With PET-OMAD-S+D3(BJ) (machine-learned potential), we obtain for Hf<sub>2</sub>ZrSnS<sub>8</sub> (Pm) an energy of formation of -1.40 eV/atom. Calculations on Cu<sub>2</sub>InBi<sub>2</sub>Se<sub>2</sub>O<sub>4</sub> (I4/mmm) with DFT-HSE06 yield a density of states within about 0.4 eV of the Fermi level of 0.184 states/eV per atom. With DFT-PBEsol, we obtain for V<sub>3</sub>Rh<sub>7</sub> (C2/m) an energy of formation of -0.38 eV/atom. Calculations on an Al-on-Si substitution in Fe<sub>5</sub>Si (P-3m1) (on 1 of 6 sublattice sites) with DFT-r2SCAN yield a density of states within about 0.4 eV of the Fermi level of 0.632 states/eV per atom, a spin polarisation near the Fermi level of -35.22 %, a net spin moment of the cell of 69.67 μB and a largest spin moment on one atom of 2.549 μB. With DFT-r2SCAN, we obtain for Hf<sub>5</sub>MoSi<sub>4</sub> (P4/m) an energy of formation of -0.82 eV/atom. Calculations on a (1 1 0)-oriented V<sub>5</sub>Mo surface (C2/m) (film thickness 11.0 Å) with r2SCAN+rVV10 yield a density of states within about 0.2 eV of the Fermi level of 1.433 states/eV per atom. Calculations on the (010) surface of HgZn4SeTe4 (Cm) (4.3 Å film) with DFT-PBEsol yield a surface energy of 0.24 J/m2. Calculations on a (1 0 0)-oriented RbAgO<sub>2</sub> surface (C2/c) (film thickness 16.3 Å) with HISS yield an ionization energy of 6.96 eV. With SevenNet-0 (machine-learned potential), we obtain for FeRh2Sn (I4/mmm) a volume of 15.2 Å³/atom. With DFT-r2SCAN, we obtain for In substituting for Al in YAB (YAl3B4O12) (R32) (1 in 6) a lattice constant a of 9.377 Å, a lattice constant c of 7.389 Å, a mean distance from the doped site to its 6 nearest neighbours of 2.109 Å and a change in volume per atom of 4.101 %. With vdW-DF, we obtain for Mo<sub>2</sub>Ir<sub>3</sub>B<sub>5</sub> (Imm2) a density of states within about 0.4 eV of the Fermi level of 0.367 states/eV per atom. With r2SCAN-L, we obtain for TaNb<sub>2</sub>W<sub>5</sub> (I4/mmm) a density of states within about 0.4 eV of the Fermi level of 0.559 states/eV per atom. With DFT (LDA), we obtain for a Sb-on-Se substitution (site 1 of 5) in Mg<sub>2</sub>Cd<sub>4</sub>SSe<sub>5</sub> (Pm) (on 1 of 10 sublattice sites) (remark: doubtful) a net spin moment of the cell of 0.172 μB and a largest spin moment on one atom of 0.045 μB. Calculations on CaCr2Se4 (P2/m) with PBE0 yield a calculated widest gap near the Fermi level of 1.734 eV, a calculated gap between filled and empty levels of 1.734 eV and a largest spin moment on one atom of 3.168 μB. Calculations on ordered Sc<sub>0.25</sub>Al<sub>0.75</sub>N (P-43m) with PET-OMat-S (machine-learned potential) yield a shear modulus (Hill average) of 83.10 GPa, a Young's modulus (Hill average) of 214.4 GPa, an energy of mixing from AlN and ScN in the F-43m structure of 89.05 meV/atom, a Poisson's ratio (Hill average) of 0.290, a longitudinal speed of sound in a polycrystal of 9.301 km/s and a transverse speed of sound in a polycrystal of 5.056 km/s. Calculations on ordered Cs<sub>2</sub>SnBr<sub>1.5</sub>Cl<sub>0.5</sub>I<sub>2</sub> (C2/m) with DFT-r2SCAN yield a mean electron mass of 0.21 m_e. Calculations on a (0 0 1)-oriented Ta<sub>3</sub>Al<sub>2</sub>C surface (P4<sub>1</sub>32) (film thickness 7.0 Å) with MS1 yield a work function of 3.97 eV. With DFT-HSE06, we obtain for a (1 0 0)-oriented La<sub>2</sub>STe<sub>2</sub> surface (Cmc2<sub>1</sub>) (film thickness 9.0 Å) a surface energy of 0.59 J/m2. With BLYP, we obtain for a neutral N vacancy (next to 2 Ru) in La<sub>2</sub>RuN<sub>3</sub> (Immm) (calculated in a cell of 30 atoms) a density of states within about 0.4 eV of the Fermi level of 0.559 states/eV per atom. With DFT-PBEsol, we obtain for a neutral Mo vacancy in MoCr<sub>4</sub> (I4/m) (calculated in a cell of 25 atoms) (remark: doubtful: the average over energy may be far from the value at the Fermi level itself, and can even change the other way) a density of states within about 0.4 eV of the Fermi level of 0.821 states/eV per atom. With DFT-r2SCAN, we obtain for substitutional C on the B site (C_B) in La3Pt9ZnB2 (P-3m1) (1 in every 4 substituted) a substitution energy of 2.13 eV. Calculations on a (0 1 0)-oriented CsGaCl<sub>3</sub> surface (P-1) (film thickness 19.9 Å) with PBEsol+D3(BJ) yield an electron affinity of 2.12 eV. With HSEsol, we obtain for a (1 1 0)-oriented CuInSn<sub>2</sub> surface (P4/mmm) (film thickness 11.3 Å) (remark: doubtful: it includes the strain energy of another functional's geometry) a surface energy of 0.48 J/m2. With rSCAN, we obtain for a (1 0 1)-oriented TlSe-type TlInTe<sub>2</sub> surface (film thickness 10.8 Å) an electron affinity of 4.10 eV.